Calculated properties

thermal ALD of Mo on Mo(110) using MoCl$_4$ and H$_2$O, doses: 10 Pa for 2 s then 100 Pa for 10 s, with 5 s purges
functional: a mean-field microkinetic model on optB88-vdW//rev-vdW-DF2 (worse than guessing on published processes)
remark: this model missed its lab check; saturation is unsure, as dense layers rebuild the surface; no growth of Mo, with solid MoCl2 favoured; that may be false, as this functional puts deposition too far uphill
net Mo growth per cycle at 100 °C: 0.00 atoms/nm²
net Mo growth per cycle at 200 °C: 0.00 atoms/nm²
net Mo growth per cycle at 300 °C: 0.00 atoms/nm²